Simulation summary

Within r2SCAN+rVV10, a shorted capacitor of wurtzite Al0.86B0.14N (0001) between Ru(0001) electrodes (8 cation planes thick, ordered alloy with zigzag chains of the rarer cation, hcp Ru strained to fit the film, single domain) (remark: not checked against measurements; an interface reacted) is found to have an out-of-plane polarisation at the film centre normalised to the bulk value of 102 %.
Within DFT-r2SCAN, a Ga atom (bonded to 4 O; 3.16 Å from the defect) at an O vacancy (charge 0; the missing O was bonded to 2 Ga; nearest metals Ga at 1.7 Å, Ga at 1.7 Å, Zn at 2.7 Å, Ga at 2.9 Å and Zn at 3.1 Å) in amorphous In-Ga-Zn oxide (In:Ga:Zn = 1:4:1) (remark: such values missed their lab check; a learned potential made the glass) is found to have a ⁷¹Ga quadrupolar coupling constant C_Q of -22.1 MHz and a η (EFG) of 0.31.
Within DD-r2SCAN, a carbon-on-silicon substitution adjacent to a carbon-on-nitrogen substitution in beta-Si3N4 (in its lowest form at each charge) (remark: not checked against measurements) is found to have an Ω_rel at q = 0 of -7.2 Å³.
the reaction H2O2 + GeF3(NH2) → NH3 + GeF3(OOH) in aqueous solution (undissociated molecules at 1 mol/L in pure water, no explicit solvent) was studied in DLPNO-CCSD(T)/CBS//B3LYP-D4 plus ωB97M-V/SMD solvation (remark: checked against only a few measurements), where its Gibbs free energy change for the reaction at 25 °C equals 32.7 kJ/mol.
An O atom (bonded to 3 Ga at 1.82 to 1.99 Å) in amorphous ternary oxide containing indium and gallium in a mole ratio of 1 to 5 (defect-free, quenched sample 6) was studied in r2SCAN with semicore states (remark: such values missed their lab check; a learned potential made the glass), where its ¹⁷O NMR quadrupolar coupling parameter C_Q equals 5.39 MHz.
Within DFT-r2SCAN, Si on Ga's site next to Zn on Ga's site in β-Ga2O3 in C2/m (charge +1, at a 4-fold site of Ga, C1 symmetry, local vibrational mode: the 4th highest of 4, mostly of atoms other than the defect's Si) (remark: its lab check passed, but had no case like this; may lie within the host's longitudinal optical band) is found to have a ²⁸Si→³⁰Si isotope shift of the harmonic frequency for the defect's Si atom of -2.1 cm-1.
Within HSE06 ΔSCF on r2SCAN+rVV10 geometries, a C atom (in C2H4; bonded to 2 H and C, and to Si of the surface) of reacted C2H4 (turned into C3H7 (with CH3 from the slab, on Si)) on Si(111), with one CH3 on each top Si atom (coverage 0.87 per nm²) (remark: other products may be lower) is found to have a C 1s core-level binding energy (CLBE, from the surface's pre-adsorption vacuum level, aligned to one measured peak) of 288.04 eV.
gaseous TeH (name: tellurium monohydride) was studied in G0W0@ωB97X-D3(BJ)//ωB97X-D3(BJ) (remark: not checked against measurements), where its ionisation energy of occupied level 1, counted from the highest, degenerate levels grouped equals 8.6 eV, its ionisation energy of occupied level 2, counted from the highest, degenerate levels grouped equals 9.0 eV, its ionisation energy of occupied level 3, counted from the highest, degenerate levels grouped equals 10.1 eV, its ionisation energy of occupied level 4, counted from the highest, degenerate levels grouped equals 12.4 eV, its ionisation energy of occupied level 5, counted from the highest, degenerate levels grouped equals 12.8 eV and its ionisation energy of occupied level 6, counted from the highest, degenerate levels grouped equals 19.2 eV.
an adsorbed B atom on the W(100) surface (1.2 B atoms/nm², most stable site) was studied in rev-vdW-DF2, where its B height above the topmost atoms of the clean surface equals 0.73 angstrom, its distance between B and the closest W atom equals 2.25 angstrom and its Bader charge of the boron atom equals -0.90 e.
Within DFT-PBEsol, the band of the Mo-O stretch of OH bonded to Hf and Mo (one mode per cell) at the reacting site after the step O-MoF5* + H2O → O-MoF4(OH)* + HF (earlier: MoF6 binds at O-H and loses F as HF) on hydroxyl-terminated monoclinic HfO2(-111) with 2.3 terminal and 2.3 bridged OH per nm² (1.3 nm² cell) (remark: other bonds also changed, which the equation doesn't show; the product may have lower forms) is found to have a bond length averaged over the stretching bonds of 2.002 angstrom.
Within DFT-HSE06, Mo_W in free-standing monolayer 2H-WS2 under 4% biaxial tensile strain (remark: not checked against measurements) is found to have an E_f(q=0), references bcc Mo and bcc W of -0.20 eV.
Within r2SCAN+rVV10//rev-vdW-DF2, breakdown of CHCCH(CH)O already adsorbed on iridium (100) into CHCHO* and CHC* (remark: the same calculation in rev-vdW-DF2 missed its lab check) is found to have an activation energy from the adsorbed reactant of 0.76 eV.
the gas-phase ligand exchange NbCp(CO)4 + Al(CH3)3 → Nb(CH3)(CO)4 + Al(CH3)2Cp was studied in ωB97M-V//ωB97X-D3(BJ), where its Eckart tunneling coefficient of the highest-lying transition state at 100 °C equals 1, its Eckart tunneling coefficient of the highest-lying transition state at 200 °C equals 1, its Eckart tunneling coefficient of the highest-lying transition state at 300 °C equals 1 and its Eckart tunneling coefficient of the highest-lying transition state at 400 °C equals 1.
Within DD-r2SCAN, a zirconium-on-aluminum substitution adjacent to an yttrium-on-aluminum substitution in AlN (in its lowest form at each charge) (remark: not checked against measurements) is found to have a minimum principal component of the elastic dipole tensor for q = 0 (positive = expansive) of 18.9 eV, a median of the three elastic dipole tensor eigenvalues for the defect with charge 0 (positive when the crystal tends to expand) of 35.5 eV and a highest principal component of the elastic dipole tensor, P_max (charge state 0, positive for expansion of the host) of 38.2 eV.
A magnesium vacancy adjacent to a gallium-on-magnesium substitution in MgO (charge 0, spin 1/2, about Cs symmetry, nucleus: O with 6 Mg at 2.08 to 2.14 Å, 2.93 Å from the atom with the most spin) was studied in r2SCAN on HSE06 geometries (remark: HSE06, which gave the structure, may spread the hole too far), where its ¹⁷O quadrupolar coupling constant C_Q equals -0.86 MHz and its N↑ − N↓ in the atom's Voronoi cell equals 0.040 electrons.
An O atom (bonded to 1 Ga and 2 Zn; 3.56 Å from the defect) at an O vacancy holding one H (charge +1; as H on metal; the missing O was bonded to 3 Ga; nearest metals Ga at 1.8 Å, Ga at 2.3 Å, Ga at 3.1 Å, Zn at 3.1 Å and Ga at 3.5 Å) in amorphous ternary oxide containing gallium and zinc in a mole ratio of 5 to 1 was studied in DFT-r2SCAN (remark: such values missed their lab check; a learned potential made the glass; the sign means little, as η is near 1), where its ¹⁷O NMR quadrupolar coupling parameter C_Q equals -5.02 MHz and its η (EFG) equals 0.99.
Within HISS, interstitial H in amorphous In-Ga-Zn oxide (In:Ga:Zn = 3:1:1) (168-atom sample no. 6, Fermi level at the conduction band minimum, against ½H2) (remark: a learned potential made the glass; not checked against measurements) is found to have a ΔE_f of the most stable configuration among the sites, q = +1 of -0.89 eV.
the gas-phase abstraction Ru(MeCp)2 + CH3 → Ru(cyclo[C(CH2)CHCHCHCH])(MeCp) + CH4 was studied in ωB97M-V//ωB97X-D3(BJ) (remark: this method missed its lab check on transition metals' reaction enthalpies), where its enthalpy change from reactants to products at 298 K equals -48.6 kJ/mol, its reaction Gibbs free energy (T = 100 °C, p = 1 bar) equals -48.2 kJ/mol, its reaction Gibbs free energy (T = 200 °C, p = 1 bar) equals -48.0 kJ/mol, its reaction Gibbs free energy (T = 300 °C, p = 1 bar) equals -47.7 kJ/mol and its reaction Gibbs free energy (T = 400 °C, p = 1 bar) equals -47.4 kJ/mol.
Ni on Al's site in α-Al2O3 in R-3c (net spin 0 μB at charge +1 and 1 μB at charge 0) was studied in DFT-HSE06 (remark: such values missed their lab check), where its emission FWHM at 0 K for electron capture in charge state +1 equals 0.72 eV.
HCHO* dissociation into CH2* + O* on the Mo(110) surface at an acac coverage of 2.3 nm⁻² (1.75 nm² cell, acac: acetylacetonate) was studied in r2SCAN+rVV10//rev-vdW-DF2 (remark: not checked against measurements; the layer rearranges into a lower form than its reference; the layer has a lower arrangement that the search missed), where its reaction energy at infinite separation of the adsorbed species equals -1.79 eV.
the reaction Ru(chd)* → Ru(cyclo[CH2CHCHCHCHCH])* + H* on Al/Ru-terminated RuAl(110) (chd: 1,3-cyclohexadiene) was studied in harmonic transition-state theory on RPBE//rev-vdW-DF2 (remark: the barrier may be too low, as DFT didn't follow the whole path), where its 200 °C forward rate constant, log10(k/s⁻¹) equals 9.7, its 300 °C forward rate constant, log10(k/s⁻¹) equals 10.2 and its 400 °C forward rate constant, log10(k/s⁻¹) equals 10.7.
Within RPBE on r2SCAN geometries, Sb solute in cubic HfC in Fm-3m, #225 (rich limits set by the pure elements or spontaneous vacancies, ignoring other compounds) (remark: the same calculation in r2SCAN missed its lab check; this route is in doubt) is found to have an equilibrium activation energy for diffusion by the Hf vacancy mechanism, relative to its most stable site (Hf-rich limit) of 11.42 eV and an equilibrium activation energy Q for diffusion via Hf vacancies in the C-rich limit, measured from its lowest-energy site of 9.39 eV.
Within r2SCAN+rVV10, the band of the O-H stretch of hydrogen-bonded OH bonded to Si (3 modes per cell) at the reacting site before the step O-H* + HfCl4 → O-HfCl3* + HCl on α-quartz SiO2(10-10) with 7.6 vicinal silanols per nm² (1.3 nm² cell) (remark: such values missed their lab check in r2SCAN+rVV10; rough for a hydrogen-bonded group) is found to have an anharmonic wavenumber estimated from a Morse potential of 3157 cm-1.
Within rev-vdW-DF2, the δ-Ni2Si(100) slab in which one Ni atom 0.7 Å below the Ni-terminated surface is replaced by Zr (axes b < a < c) is found to have a Zr height above the topmost atoms of the clean surface of -0.34 angstrom, an off-site relaxation distance of zirconium of 0.71 angstrom, a distance between Zr and the closest Ni atom of 2.42 angstrom, a distance between Zr and the closest Si atom of 2.75 angstrom, a Bader charge of the zirconium atom of 1.42 e and a greatest distance moved by a host atom of 1.04 angstrom.
the reaction SiBrCl* → SiCl* + Br* on Mo/Si-terminated tetragonal MoSi2(110) was studied in harmonic transition-state theory on r2SCAN+rVV10//rev-vdW-DF2 (remark: the same calculation in rev-vdW-DF2 missed its lab check on barriers), where its 200 °C forward rate constant, log10(k/s⁻¹) equals 11.5, its 300 °C forward rate constant, log10(k/s⁻¹) equals 11.6, its 400 °C forward rate constant, log10(k/s⁻¹) equals 11.8 and its log10 of the reverse rate coefficient in s⁻¹ per surface site at 300 °C, for unit coverages of the reacting species equals 8.5.
Within optB88-vdW//rev-vdW-DF2, cyclo[CCCHCHCH]* on Si/Ti-terminated Ti5Si3(0001) (remark: the same calculation in rev-vdW-DF2 missed its lab check; the program warned about an electronic state) is found to have an energy of formation from CH4(g) and H2(g) of 3.97 eV.
Within r2SCAN+rVV10, Sn at the coincidence interface between Mo(110) and bilayer graphene (most stable site, one solute atom per 1.12 nm², matched at 16:22 surface cells, rotated by 6.2°, graphene strained by -0.1% and -2.6%) (remark: an idealized interface, with no sites tried inside the graphene) is found to have a nearest Mo neighbor distance of the Sn solute of 2.78 angstrom, a nearest C neighbor distance of the Sn solute of 3.14 angstrom, a Bader charge of solute Sn of -0.14 e, a magnetic moment of the Sn solute (Hirshfeld) of 0.00 μB and a Voronoi polyhedral volume of the Sn solute atom of 18.0 Å³.
N on O's site in HfSiO4 in I41/amd was studied in DD-RSH-CAM (remark: an unsure finite-size correction; the carriers may be the host's own; a charge may not be stable; this method missed its lab check), where its (5+/4+) level relative to the valence band maximum equals 1.31 eV and its (5+/4+) level's depth below the conduction band minimum equals 7.58 eV.
C_Te + V_Te (same atomic plane) in a free-standing 2H-MoTe2 ML was studied in r2SCAN+rVV10 (remark: not checked against measurements), where its binding energy E_b (> 0 is attractive) for neutral pair from neutral constituents equals 0.04 eV.
Within HSE06 on r2SCAN geometries, an O atom (bonded to 1 In and 2 Ga; 2.81 Å from the defect) at an O vacancy with one H 2.8 Å away (charge -1; as H on metal; the missing O was bonded to 2 Ga and 2 Zn; the metals nearest to the vacant site are Ga at 1.5 Å, Ga at 1.6 Å, Zn at 2.5 Å, Zn at 2.8 Å and Ga at 3.6 Å) in low-density a-InGaZnO4 model with ρ = 5.24 g·cm⁻³ (remark: such values missed their lab check; a learned potential made the glass; metals trap two of the electrons, and in HSE06 such forms are almost never as stable as charge +1) is found to have a ¹⁷O NMR quadrupolar coupling parameter C_Q of 4.63 MHz.
an N vacancy with added H and F near the interface of Si3N4 on the polar faces of GaN (1.4 Å into the GaN from interface 1, the Ga face, (0001), of GaN against Si3N4) was studied in TASK (remark: one site in one model; a metastable level in HSE06; the same calculation in HSE06 missed its lab check), where its energy of the +3/+2 transition level relative to the valence-band edge of GaN equals 2.05 eV and its energy of the +2/+1 transition level relative to the valence-band edge of GaN equals 1.43 eV.
Within r2SCAN with HSE06 band edges, a cerium-on-boron substitution in cubic BN (remark: not converged with the cell's size; less sure for a partly filled d or f shell; the host's gap may be too narrow; not checked against measurements) is found to have a (+/0) level relative to the valence band maximum of 3.91 eV and a donor ionization energy (+/0) of 1.88 eV.